rev-vdW-DF2 run on Et2S adsorbed on bare Cu(111), coverage 1.14 per nm², intact finished: length of the shortest adsorbate-to-surface S-Cu bond = 2.33 Å